Computed values

With BEEF-vdW on rescaled rev-vdW-DF2 geometries, we obtain for S diffusion into the Ti(0001) surface (1.9 S/nm², most stable site at depth ≤ 2.15 Å → most stable site at 2.15–4.3 Å depth) (remark: not checked against measurements; magnetic, but relaxed without spin) a zero-point-exclusive overall barrier height of 1.35 eV.
Calculations on Mn on Zn's site in wurtzite ZnO (P63mc) (charge 0, spin 5/2, about C3v symmetry, nucleus: Zn with 4 O at 1.97 to 1.98 Å, 3.22 Å from the atom with the most spin, mean of 3 alike) with PBEsol on HSE06 geometries (remark: the isotropic part lacks core polarization) yield an isotropic hyperfine coupling constant of ⁶⁷Zn of 1.05 MHz and a ⁶⁷Zn anisotropic hyperfine constant b (A∥ = a + 2b) of 0.13 MHz.
With r2SCAN meta-GGA, we obtain for Ti replacing Co at the Σ3 (112)[11̄0] symmetrical tilt grain boundary in C1 CoSi₂ (1.04 nm² per solute atom) (remark: not checked against measurements) a segregation energy from its most stable form, off the lattice sites beside an empty Co site, in bulk CoSi2 (negative if bound) (most stable site) of -0.50 eV.
With PBE0-D3(BJ) on r2SCAN+rVV10 geometries, we obtain for the reaction Si-CH3 + H2S → Si-SH + CH4 of one molecule with one Si-CH3 bond in porous organosilica glass (SiCOH) with Me/Si = 2/3 (simulation cell: Si₂₇C₁₈O₄₅H₅₄) (for one 1.84 Å Si–C bond selected for low product energy, attacked Si coordinated by 3 O and 1 C, leaving C by 3 H and 1 Si, at 109°, 111° and 113° to the breaking bond) (remark: barely checked against measurements; the glass is a bond-switching model; probably about 0.2 eV too low, to judge by coupled cluster on molecules) a transition-state energy relative to the gas-phase molecule and pristine glass of 2.62 eV and a ΔE‡ relative to the molecule's lowest minimum beside the bond of 3.01 eV.